BC3Mo4Ta2 (Amm2, #38) | PBEsol (remark: doubtful: the cell and its end members may not have kept one structure) | TaMo2B2–TaMo2C2 mixing energy (P4/mbm endmembers as reference): 25.37 meV per atom